We ran DFT-r2SCAN on MnNaPaS<sub>4</sub> [Imma, #74] and found that its formation energy from the elements is -1.52 eV/atom.
When U3Ni4Si4 [Immm] is calculated with DFT-r2SCAN, the formation energy from the elements is -0.60 eV/atom.
We ran DFT-r2SCAN on Ge<sub>2</sub>LaNi<sub>4</sub> [R-3m, #166] and found that its formation energy from the elements is -0.46 eV/atom.
We ran DFT-r2SCAN on Mo<sub>2</sub>P<sub>3</sub> [C2/m, #12] and found that its formation energy from the elements is -0.54 eV/atom.
When Cr<sub>4</sub>GaNaS<sub>8</sub> [F-43m, #216] is calculated with DFT-r2SCAN, the formation energy from the elements is -1.05 eV/atom.
When Mg<sub>4</sub>MnSTe<sub>4</sub> [I-4, #82] is calculated with r²SCAN+rVV10, the formation energy from the elements is -1.03 eV/atom.
When Ga<sub>6</sub>Pd [Cmcm, #63] is calculated with DFT-r2SCAN, the formation energy from the elements is -0.14 eV/atom.
When elpasolite-type AgCs<sub>2</sub>F<sub>6</sub>K is calculated with DFT-r2SCAN, the formation energy from the elements is -2.37 eV/atom.
When Br<sub>5</sub>Np<sub>2</sub>O<sub>2</sub> [C2/m, #12] is calculated with r²SCAN+U, the formation energy from the elements is -2.04 eV/atom.
We ran DFT-r2SCAN on V3NiP4 [Pm] and found that its formation energy from the elements is -0.75 eV/atom.
When F<sub>19</sub>Fe<sub>10</sub>O [Amm2, #38] is calculated with r²SCAN+U, the formation energy from the elements is -2.48 eV/atom.
When CoMg<sub>2</sub>O<sub>6</sub>W [P2<sub>1</sub>/c, #14] is calculated with r²SCAN+U, the formation energy from the elements is -2.35 eV/atom.